Calculated properties

crystal & symmetry & case & functional & remark & result & expt. \\
\hline
MnCdSeTe(11-20) surface & R3m, No. 160 & film thickness 6.5 Å & GGA-PBE & not the ground state & ionisation energy 4.6 eV & - \\
Mg4Ca2AsN3 & P1, No. 1 & lanthanum substituting for calcium (La_Ca) (5-fold site), substituted fraction x = 1/6 & r²SCAN & - & unit cell dimension a 3.837 angstrom; unit-cell edge length b 6.504 angstrom; length of lattice vector c 7.383 angstrom; mean distance between the dopant and its 5 nearest neighbours 2.822 angstrom; lattice volume change on a per-atom basis 5.080 % & - \\
Ru5NbTi4(101) surface & P4/m, No. 83 & film thickness 8.4 Å & GGA-PBEsol & - & specific surface energy 3.1 J m⁻² & - \\
Sb2Se3 & Pnma & sheet, 2 layers & HSE & doubtful: the step to a band edge, which was taken from another method's bands, may not hold here & computed smallest valence-to-conduction band gap at the same k-point 1.364 eV & bulk Sb2Se3 (orthorhombic, Pnma): smallest direct gap = 1.17 eV (298 K) \\
Mg4Cd3O7 & C2/m & - & SevenNet-l3i5 (machine-learned potential) & - & volume per atom 11 Å^3/atom & - \\
ordered CdAs0.5P1.5 & C2, No. 5 & gallium substituting for cadmium (Ga_Cd), substituted fraction x = 1/8 & r²SCAN & - & energy of substitution 0.7 eV & - \\
PbZnMnTi(110) surface & Pmm2, No. 25 & film thickness 7.1 Å & GGA-PBE & doubtful: it includes the strain energy of another functional's geometry & specific surface energy 0.6 J m⁻² & - \\
6H-CdI2 & P3m1 & Se substituting for I (site 3 of 6), 16.7% Se & r2SCAN+D3(BJ) & - & total spin magnetic moment of the cell 1 μB; maximum atom-resolved spin moment 0.310 μB & - \\
KScBr4 & Cmmm & (010) surface, 21.2 Å film & GGA-PBEsol & - & ionisation energy 6.4 eV & - \\
Se3S & P31, No. 144 & iodine substituting for sulfur (I_S), substituted fraction x = 1/9 & HSE06@PBE & - & computed width of the largest electronic gap close to EF 0.999 eV; computed HOMO-LUMO energy gap ΔEHL 0.999 eV; total spin magnetic moment of the cell 1 μB; maximum atom-resolved spin moment 0.257 μB & - \\
HfZrSi2O8 & Cm & - & r²SCAN & - & unit cell dimension a 12.12 angstrom; unit-cell edge length b 3.738 angstrom; length of lattice vector c 6.444 angstrom; angle β between the conventional lattice vectors a and c 107.2 degrees & - \\
TiO & - & (10-11) thin film, thickness ~7 Å, N replacing the outermost O atoms & r²SCAN & - & total magnetic moment per atom 0.1 Bohr magnetons per atom & - \\
NiCoRu2 & Pmmm, No. 47 & iron substituting for ruthenium (Fe_Ru), 25% Fe-doped & GGA-PBEsol & - & unit cell dimension a 2.538 angstrom; unit-cell edge length b 3.599 angstrom; length of lattice vector c 5.060 angstrom; mean distance between the dopant and its 12 nearest neighbours 2.532 angstrom; lattice volume change on a per-atom basis -2.639 % & - \\
AlIn3Se4 & - & sheet & rev-vdW-DF2 & - & ionisation energy 5.5 eV & - \\
Mo4NbZrS12 & Cm, No. 8 & - & r2SCAN+rVV10 & - & volume per atom 19 Å^3/atom & - \\
ordered Sn0.25Ge0.125Si0.625 & R3m, No. 160 & neutral tin-on-germanium antisite defect (Sn_Ge), calculated in a cell of 32 atoms & r²SCAN & - & average outward relaxation of the first-neighbor shell around the defect 0.113 angstrom; largest displacement of a host atom 0.159 angstrom & - \\